Simulation summary

gaseous Ti(OMe), name: methoxotitanium by binary-encounter-Bethe (BEB) theory on Hartree-Fock orbitals with an ωB97M-V threshold (remark: not checked against measurements; Hartree-Fock's electronic state may differ from DFT's; a ground state's spin is unsure) => Maxwellian electron-impact ionization rate coefficient at T_e = 2 eV 1.7e-15 m³/s, Maxwellian electron-impact ionization rate coefficient at T_e = 3 eV 6.6e-15 m³/s, Maxwellian electron-impact ionization rate coefficient at T_e = 5 eV 2.4e-14 m³/s, Maxwellian electron-impact ionization rate coefficient at T_e = 10 eV 8.4e-14 m³/s
Hf-alloyed BaTiO3 perovskite with 7 Hf on the Ti sublattice per 8 formula units, one quasi-random cell, stress-free, space group Pm-3m by r²SCAN+rVV10 (remark: not checked against measurements) => O character of the VBM 0.99, proportion of the conduction band edge derived from titanium states 0.72, proportion of the conduction band edge derived from hafnium states 0.20, proportion of the conduction band edge derived from oxygen states 0.07
monoclinic ZrO2 in P21/c, interstitial B, with the pure elements as reservoirs by r²SCAN with HSE06 band edges (remark: a lower state may be missing; not checked against measurements) => formation energy (E_F = E_g/2) -0.64 eV, favored charge state for the Fermi level at the gap center 3 e
aqueous-phase scission of the silicon–nitrogen bond in Si(NH2)3-N(CH3)2 (a molecular model for SiCN) by H3PO4, with 3 extra explicit water molecules and 1 M etchant, via an associative route by LC-ωPBE-D3(BJ)/SMD//B3LYP-D4 (remark: this method missed its lab check; probably overstates the barrier, as another protonated group would leave first; ωB97M-V's Si-N barriers are far below those from measured etch rates) => ΔG‡ at 25 °C (maximum rise in G from the reactants or any prior minimum) 52.3 kJ mol⁻¹, log10 of the Eyring rate constant per bond (s⁻¹) at 25 °C and 1 M etchant 3.6
C in Fd-3m, Mg on C's site, charge +1, spin 3/2, about Td symmetry, nucleus: C with 3 C at 1.49 Å and 1 Mg at 1.87 Å, with the most spin, mean of 4 alike by HSE => principal ¹³C hyperfine coupling constant of smallest magnitude 2.28 MHz, ¹³C hyperfine tensor eigenvalue with the second-largest absolute value 2.28 MHz, principal ¹³C hyperfine coupling constant of largest magnitude 58.6 MHz, core-polarization contribution to the ¹³C isotropic hyperfine coupling constant -22.2 MHz
oxygen interstitial defect in amorphous In-Ga-Zn oxide of metal composition In:Ga:Zn = 1:3:6, at a site where it rests at charge 0 as a peroxide ion, with O bonded to Zn at 1.97 Å, In at 2.19 Å, and O bonded to Ga at 1.86 Å, Zn at 2.13 Å, Zn at 2.23 Å by HISS (remark: a learned potential made the glass; not checked against measurements, and a related check on crystals missed; one site in one model) => (0/-2) thermodynamic transition level below the conduction band edge 1.69 eV, (0/-2) thermodynamic transition level above the valence band edge 1.83 eV
gas-phase electron-impact dissociative ionization S2Cl2 + e⁻ → Cl⁺ + SSCl + 2e⁻, parent molecule: disulfur dichloride by PBE0-D3(BJ)//ωB97X-D3(BJ) (remark: not checked against measurements) => thermodynamic threshold (T = 0 K) 15.15 eV
amorphous multicomponent oxide with In, Ga and Zn cations in a mole ratio of 2:2:1, Ga atom (bonded to 5 O at 1.89 to 1.97 Å), pristine structure from quench run 2 by r²SCAN with semicore states (remark: such values missed their lab check; a learned potential made the glass) => quadrupole interaction constant C_Q of the ⁷¹Ga nucleus -16.1 MHz
the reaction Ru(C6H6)(tmm)(g) + 4 CH3CH(CH3)OH(g) → Ru(s) + 4 CH3C(CH3)O(g) + 5 C2H4(g), tmm: trimethylenemethane by r²SCAN+rVV10//rev-vdW-DF2 (remark: this method missed its lab check, putting depositions too far uphill) => ΔE_rxn (electronic) 2.88 eV, ΔG_rxn (200 °C, each gas at 1 bar) -1.21 eV, ΔG_rxn (300 °C, each gas at 1 bar) -1.97 eV, ΔG_rxn (400 °C, each gas at 1 bar) -2.71 eV
NH2 on TiN(111) with surface NH groups at full coverage in the next nitrogen lattice positions, coverage 1.08 × 10¹⁴ cm⁻², molecular state by RPBE (remark: an idealized termination; at best metastable, as a reacted form is lower in r2SCAN+rVV10; a bond of the surface opens) => shortest N-Ti bond length between adsorbate and surface 1.94 Å
Al(iPr)3 adsorbed on α-cristobalite SiO2(101) with 4.9 single silanols per nm², coverage 0.61 × 10¹⁴ cm⁻², molecular state by rev-vdW-DF2//r²SCAN+rVV10 (remark: the same calculation in r2SCAN+rVV10 missed its lab check) => energy of adsorption, negative when adsorption is favorable -1.23 eV
O-site N dopant in low-density a-InGaZnO4 (5.53 g/cc), on O site, pre-defect bond distances 1.90 Å to Ga and 2.25/2.25/2.32 Å to In by HSE (remark: a learned potential made the glass; not checked against measurements, and a related check on crystals missed; one site in one model) => O vacancy filling energy relative to ½N2 (q = 0 empty, q = -1 filled, E_F at the CBM, negative if exothermic) 1.91 eV, O vacancy filling energy relative to ½N2 (q = +2 empty, q = -1 filled, E_F at the CBM, negative if exothermic) 1.17 eV